DFT results

VFeSb [F-43m] was studied in r²SCAN, where its enthalpy of formation equals -0.12 eV atom⁻¹.
Co12MgCu5O24 [I-4m2] was studied in r2SCAN+U, where its enthalpy of formation equals -1.22 eV atom⁻¹.